Calculated properties

Compound & Symmetry & Case & Functional & Remark & Result \\
\hline
hexagonal TaW$_{2}$MoP$_{4}$ (11$\bar{2}$0) & P$\bar{6}$m2 & 8.1-Å-thick slab & PBEsol & - & calculated VBM–CBM gap 0.00 eV \\
monoclinic AuGaS$_{2}$ (010) & Cc & 8.4-Å-thick slab & HSE06 & - & surface energy per unit area 0.27 J/m^2 \\
SrMg2InGe & I4mm & - & r2SCAN+SOC & - & volume per atom 25.5 A^3/atom \\
rhombohedral Ba$_{2}$AuO$_{2}$Cl & R$\bar{3}$m & selenium substituting for chlorine, 1 in every 7 substituted & PBEsol & - & calculated widest gap in the density of states around E$_{F}$ 2.277 eV; calculated E$_{gap}$ (HOMO-LUMO) 0.000 eV \\
orthorhombic LiO$_{3}$ (010) & Imm2 & 5.0-Å-thick slab & r²SCAN & doubtful & work function Φ 6.45 eV \\
CaCu4Zn4 & I4/m & (101) surface, 7.6 Å film & PBEsol+D3(BJ) & doubtful: it includes the strain energy of another functional's geometry & surface energy per unit area 1.71 J/m^2 \\
monoclinic SrScAgTe$_{3}$ (100) & P2$_{1}$/m & 16.2-Å-thick slab & HISS+SOC & - & calculated minimum direct energy gap 1.492 eV \\
cubic HfRuFeGa (110) & F$\bar{4}$3m & 8.6-Å-thick slab & HSE06 & doubtful: the cells may be in different spin or electronic states, so their differences needn't come from the stated change & net magnetic moment μ 0.50 μ_B/atom \\
Ti2CPb & C2/m & - & PBEsol & - & calculated VBM–CBM gap 0.00 eV \\
hexagonal FrSnAs & P6$_{3}$mc & - & PET-MAD-S 1.6+D3(BJ) (machine-learned potential) & - & lowest optical phonon frequency at Γ (imaginary shown as negative) 27.97 cm⁻¹ \\
hexagonal ordered In$_{1.5}$Al$_{0.5}$O$_{3}$ & P$\bar{6}$m2 & neutral oxygen vacancy (next to 4 In), 30-atom host supercell & evGW@r2SCAN & - & calculated widest gap in the density of states around E$_{F}$ 3.161 eV; calculated E$_{gap}$ (HOMO-LUMO) 3.161 eV \\
A15 Mo$_{3}$Al & Pm$\bar{3}$n & zinc substituting for aluminum, 1 in every 8 substituted & r²SCAN & - & substitutional energy 0.99 eV \\
C15 ZrFe$_{2}$ & - & neutral zirconium vacancy, 24-atom simulation cell, Fe-rich chemical potentials & PBEsol & - & E$_{form}$ 2.11 eV \\
triclinic In$_{5}$AlAs$_{6}$ & P$\bar{1}$ & neutral interstitial aluminum, vs. pure elements, 36 atoms/cell & rev-vdW-DF2 & doubtful: it includes the strain energy of another functional's geometry & E$_{form}$ 0.09 eV \\
ScPtGe & Pnma & (001) surface, 11.1 Å film & r2SCAN+SOC & - & work function Φ 3.49 eV \\
V2Sn & I4/mmm & (101) surface, 9.1 Å film & LDA & doubtful: the result may owe much to the strain of another method's geometry & work function Φ 3.67 eV \\
HPbOI & Pnma & (010) surface, 6.3 Å film & HSE06 & - & calculated minimum direct energy gap 3.760 eV \\
BaRh2In & P63/mmc & - & r2SCAN+D3(BJ)-ATM & - & volume per atom 25.6 A^3/atom \\
rhombohedral ordered Mg$_{0.2}$Zn$_{0.8}$O & R3m & - & PBEsol+D3(BJ) & doubtful: it includes the strain energy of another functional's geometry & E$_{f}$ -1.70 eV per atom \\
tetragonal Ca$_{8}$Pt$_{5}$Au & I$\bar{4}$ & neutral platinum vacancy (site 1 of 2), 28-atom host supercell & PBEsol & - & density of states within about 0.4 eV of the Fermi energy 0.412 states/eV per atom \\
antifluorite Mg$_{2}$Ge & - & nickel substituting for magnesium, 1 in every 32 substituted & BLYP & doubtful: the moment doesn't fit the electron count, so bands are partly filled on this k-mesh & net spin magnetisation per cell 0.889 μ_B; highest spin magnetic moment among all atomic sites 0.546 μ_B \\
monoclinic CdAl$_{4}$Sb$_{4}$Se & Cm & - & HSE06 & - & directional harmonic mean hole mass ⟨1/m$_{h}$*⟩⁻¹ 0.254 m_0; optical transition energy (median) 4.386 eV \\
orthorhombic BaCuGa$_{2}$ & Cmcm & - & PET-MAD-S 1.6 (machine-learned potential) & - & E$_{f}$ -0.43 eV per atom \\
Bi2S3 & P-1 & neutral S vacancy (6-fold site), 30-atom cell, Bi-rich & r2SCAN+D3(BJ) & - & E$_{form}$ 1.56 eV \\
tetragonal ordered CaPbTe$_{1.5}$S$_{0.5}$ & I4/mmm & - & HSE06 & - & E$_{f}$ -1.17 eV per atom \\
Au2Al & - & (001) film, about 11 Å thick & WC+SOC & - & density of states within about 0.2 eV of the Fermi energy 0.315 states/eV per atom \\
Cl$_{2}$S$_{2}$U & R$\bar{3}$m & - & rVV10 & doubtful & conduction-band effective mass 5.28 m_0 \\
hexagonal La$_{3}$RhAl$_{3}$Ge$_{2}$ (10$\bar{1}$0) & P$\bar{6}$2m & 18.7-Å-thick slab & HISS & - & work function Φ 2.66 eV \\
monoclinic Hf$_{2}$ZnSi & P2$_{1}$/m & - & r²SCAN & - & E$_{f}$ -0.59 eV per atom \\
VTe4 & P4/nbm & sheet, 2 layers & r²SCAN & - & density of states within about 0.2 eV of the Fermi energy 0.157 states/eV per atom; spin polarisation of the electronic states near the Fermi level 33.14 %; highest spin magnetic moment among all atomic sites 1.800 μ_B \\
GaAl4PAs4 & Cm & (010) surface, 8.0 Å film & HISS & - & calculated minimum direct energy gap 2.184 eV \\
rhombohedral AgAu$_{8}$Cu$_{6}$ & R$\bar{3}$ & - & BLYP & doubtful: it includes the strain energy of another functional's geometry & E$_{f}$ 0.14 eV per atom \\